Computed values

[HSE] Mo5Nb6Rh (C2/m): density of states within about 0.4 eV of the Fermi level = 0.466 states/eV per atom
[HSE] Ga2PTi6 (P-62m), point defect Hf_Ti (12-fold site), site fraction 1/18: density of states within about 0.4 eV of the Fermi level = 0.610 states/eV per atom
[LDA] CoHf6Se2 (P31m): density of states within about 0.4 eV of the Fermi level = 0.637 states/eV per atom
[r²SCAN] Cu2Rh3Y (P6/mmm), point defect Hf_Y, site fraction 1/6: density of states within about 0.4 eV of the Fermi level = 0.884 states/eV per atom
[r²SCAN] As3Ga2In4Sb3 (Pm), neutral point defect Sb_As (site 3 of 3), 24 atoms/cell: density of states within about 0.4 eV of the Fermi level = 0.051 states/eV per atom
[GGA-PBEsol] InLa3Mg2 (C2/m), point defect Cd_In, site fraction 1/4: density of states within about 0.4 eV of the Fermi level = 0.972 states/eV per atom
[r²SCAN+SOC] Ga2InZr2 (P4/mbm), neutral point defect Zr_i, 30 atoms/cell: density of states within about 0.4 eV of the Fermi level = 0.491 states/eV per atom
[GGA-PBEsol] Ba3O7Ta2 (I4/mmm), point defect Y_Ta, site fraction 1/4: density of states within about 0.4 eV of the Fermi level = 0.242 states/eV per atom
[GGA-PBEsol] Al3Co3Cu (R3m), point defect Hg_Al (next to 6 Al and 6 Co), 8.33% Hg-doped: density of states within about 0.4 eV of the Fermi level = 0.763 states/eV per atom, spin polarisation near the Fermi level = -37.94 %, largest spin moment on one atom = 1.731 μB
[r²SCAN-L] AsBa2GePt6 (R-3m): density of states within about 0.4 eV of the Fermi level = 0.384 states/eV per atom
[HSE] ZrSbSe (C2/m), Pb substituting for Sb, 1 in 10: density of states within about 0.4 eV of the Fermi level = 0.157 states/eV per atom
[optPBE-vdW] β1-Cu3Al (Fm-3m): density of states within about 0.4 eV of the Fermi level = 0.274 states/eV per atom
[HSE] ReS4Se4W3 (Pmm2), neutral point defect Se_W (site 1 of 3), 24 atoms/cell: density of states within about 0.4 eV of the Fermi level = 0.270 states/eV per atom, spin polarisation near the Fermi level = 5.19 %, net spin moment of the cell = 0.719 μB, largest spin moment on one atom = 0.372 μB
[AM05] CrNbP (P31m), point defect As_P (next to 6 Cr and 3 Nb), site fraction 1/9: density of states within about 0.4 eV of the Fermi level = 0.721 states/eV per atom, net spin moment of the cell = 0.001 μB, largest spin moment on one atom = 0.001 μB
[WC] AuIn3Rh2Y3 (P-62m): density of states within about 0.4 eV of the Fermi level = 0.627 states/eV per atom
[optB86b-vdW] χ-Co3W, point defect Zn_W, 25% Zn-doped: density of states within about 0.4 eV of the Fermi level = 1.194 states/eV per atom, spin polarisation near the Fermi level = -23.05 %, net spin moment of the cell = 6.569 μB, largest spin moment on one atom = 0.790 μB